* diamond-cubic Ge [Fd-3m], Se on Ge's site, in its lowest form at each charge: HSE06 diagonal component of the isotropic elastic dipole tensor, P_11 = P_22 = P_33 (charge state +1, E_F at VBM, positive for lattice expansion) 4.9 eV
* zincblende ZnS [F-43m, No. 216], point defect Ti_Zn, most stable configuration of each charge state: DD-r²SCAN (remark: not checked against measurements) principal value of the isotropic elastic dipole tensor, P, for q = 0 (positive = expansive) 4.1 eV
* zinc-blende AlAs [F-43m], interstitial Si, in the lowest form on its migration path: HSE06 (remark: not checked against measurements) diagonal component of the isotropic elastic dipole tensor, P_11 = P_22 = P_33 (charge state +2, E_F at VBM, positive for lattice expansion) 5.6 eV